compound; symmetry; system; theory; remark; result
L12 NiAu3; -; -; GGA-PBEsol; -; atomic volume 15.4 Å^3/atom
Nb3WO8; #221; uniaxial strain ∥ [111]: +1.6%; r²SCAN; -; atomic volume 10.2 Å^3/atom
Ti2Cu4Ni2B; #139; -; GGA-PBEsol; without LO-TO splitting; ω_max(Γ) 617 cm⁻¹
LaYS2; #123; -; r2SCAN+rVV10; -; "average DOS within approximately ±0.2 eV of the Fermi level 0.522 states/eV per atom; mean carrier speed at the Fermi energy 7.113 10⁵ m/s"